Computed values

1. initially bare Pd(111), after adsorbing 7.6 Br per nm², removal of one surface atom as PdBr2(g), 0.79 nm² cell: r²SCAN+rVV10 (remark: not checked against measurements; a rebuilt layer, which a real surface needn't reach; an upper bound; its electronic state is in doubt; r2SCAN+rVV10's magnetism here may be an artefact) removal energy (at the easiest site found, with any ligands taken from the surface) 3.13 eV
2. the reaction CH3CCHC(CH3)O* → CH3CCHCCH3* + O* on Al/Cu-terminated θ-CuAl2(101): optB88-vdW//rev-vdW-DF2 (remark: the same calculation in rev-vdW-DF2 missed its lab check; the surface itself rearranges) activation barrier from the adsorbed reactant 0.58 eV
3. amorphous indium gallium zinc oxide with an atomic ratio of In:Ga:Zn = 1:3:2, O atom (bonded to 2 Ga and 2 Zn; 3.11 Å from the defect) at an O vacancy (charge 0; the missing O was bonded to 2 Ga and 1 Zn; nearest metals Ga at 1.5 Å, Ga at 1.6 Å, Zn at 1.9 Å, Ga at 3.5 Å and Zn at 3.5 Å): r²SCAN (remark: such values missed their lab check; a learned potential made the glass) quadrupole coupling C_Q of ¹⁷O 3.07 MHz, field-gradient asymmetry η 0.31
4. NH2/NH-terminated β-Si3N4(0001) (6.0 NH2/nm², 6.0 NH/nm²), etch step (*N)2(*NH)SiH + HCl(g) → (*N)2(*NH)SiCl + H2(g) (HCl replacing H), simulation cell of 1.50 nm²: transition-state theory on RPBE//r²SCAN+rVV10 (remark: r2SCAN+rVV10 missed its lab check on barriers; a higher saddle may lie on the way) log10 of the rate of crossing the barrier in s⁻¹ (from the gas at 1 Torr, per free site, 250 °C) -9.9, log10 of the rate of crossing the barrier in s⁻¹ (from the gas at 1 Torr, per free site, 600 °C) -4.6
5. Zn4SeS3 (#215), interstitial Mo, alloy with ordered site occupancies: HSE (remark: a lower state may be missing; this method missed its lab check on levels) emission width at 300 K (hole capture at charge +1) 0.31 eV
6. the aqueous cleavage of the Ti-O bond of Ti(OH)2F-OTi(OH)3 (a cluster model of TiO2) by HCl, 3 further explicit waters, etchant at 1 mol/L, its parts already together, an alternative to the lowest path found, a path on which the metal first binds the new group: LC-ωPBE-D3(BJ)/SMD//B3LYP-D4 (remark: this method missed its lab check; the metal has fewer neighbors than in many solids, so may react far more easily than its film; the metal may hold too few waters; ωB97M-V's barriers on metals are below measured ones; forms with a further bridge, which can be much lower, were left out) Gibbs energy barrier at 25 °C (largest rise from the reactants or any minimum reached first) 40.3 kJ/mol
7. β-Ga2O3 (C2/m), Be on Ga's site next to a vacancy of O, in its lowest form at each charge: r²SCAN (remark: not checked against measurements) relaxation volume (charge +1, Fermi level at the valence band top) -5.0 Å³, relaxation volume (charge +1, Fermi level at the conduction band bottom) 2.2 Å³, slope of the formation energy with tensile biaxial strain in the (001) plane (charge +1, Fermi level at the valence band top) 164 meV/%, slope of the formation energy with tensile strain under uniaxial stress along [100] (charge +1, Fermi level at the valence band top) 75 meV/%
8. bixbyite Y2O3(111) ALD starting surface with 3.1 bridging hydroxyls (OH) per nm², reaction O-H* + InMe3 → O-InMe2* + CH4 (first ligand exchange), A = 1.94 nm² per surface cell: RPBE//r²SCAN+rVV10 (remark: not checked against measurements) adsorption energy before reaction (negative if bound) -0.41 eV, reaction energy (from the separated reactants to the separated products) -0.86 eV, reaction energy (from the separated reactants to the adsorbed products, before desorption) -0.77 eV, desorption energy of the gaseous product -0.08 eV
9. conversion of adsorbed Ru(acac)2(CO)2 into adsorbed Ru(CH3C(O)CHC(CH2)O)(acac)(CO)2 plus adsorbed H on Ru(0001) covered beforehand with 5.0 O per nm², 1.59 nm² cell, acac: acetylacetonate: harmonic transition-state theory on RPBE//rev-vdW-DF2 (remark: any barrier to entering the layer is left out; may be too fast, as any rise to the separated fragments isn't counted) log10 of the reaction probability per collision from the gas (300 °C, if the layer doesn't block it) -18.9
10. PtH4F2···AlH2F product complex formed by gas-phase ligand exchange between PtH3F3 and AlH3, in the S = 1 spin state: PBE0-D3(BJ)//ωB97X-D3(BJ) (remark: not checked against measurements; a species has a lower, rearranged form; strong spin-orbit coupling is left out) enthalpy at 298 K relative to the separated reactants -647.8 kJ/mol
11. reaction TiCpCl3(g) + 3 SiH3Cl(g) → TiSi2(s) + CpH(g) + SiCl2(g) + 2 H2(g) + 4 HCl(g): RPBE//rev-vdW-DF2 (remark: this method missed its lab check, putting depositions too far uphill) electronic reaction energy 4.80 eV, reaction free energy with each gas at 1 bar (200 °C) 2.31 eV, reaction free energy with each gas at 1 bar (300 °C) 1.83 eV, reaction free energy with each gas at 1 bar (400 °C) 1.34 eV
12. hexagonal GaN, interstitial Zn, neutral defects at 1e20 cm⁻³: r²SCAN + T-matrix and Boltzmann transport (remark: this method missed its lab check) mean phonon-defect scattering rate (1 THz) 0.13 ns⁻¹, mean phonon-defect scattering rate (1.5 THz) 0.82 ns⁻¹, mean phonon-defect scattering rate (2 THz) 3.9 ns⁻¹, mean phonon-defect scattering rate (3 THz) 140 ns⁻¹, mean phonon-defect scattering rate (4 THz) 110 ns⁻¹, mean phonon-defect scattering rate (6 THz) 100 ns⁻¹